Simulation summary

Task: estimate the DFT (r2SCAN) result for rhombohedral Zr3Mo3N4 in R32.
Answer: lattice constant a 5.298 Å and lattice constant c 15.69 Å

Task: estimate the DFT (r2SCAN) result for In3N2P in R3.
Answer: lattice constant a 6.495 Å and lattice constant c 18.33 Å

Q: What does DFT (r2SCAN) give for Bi_Se in orthorhombic Cd2HgSeTe2 in Cmc2_1 (1 in 6)?
A: The lattice constant a is 13.58 Å, the lattice constant b is 7.904 Å, the lattice constant c is 7.518 Å, the mean distance from the doped site to its 4 nearest neighbours is 2.818 Å and the change in volume per atom is 1.371 %.

Q: What does DFT (r2SCAN) give for Mo_Ta (next to 12 Co and 4 Ta) in tetragonal ordered Ta0.75Nb0.25Co2 in P-4m2 (1 in 6)?
A: The lattice constant a is 4.774 Å, the lattice constant c is 6.749 Å, the mean distance from the doped site to its 16 nearest neighbours is 2.813 Å and the change in volume per atom is -0.396 %.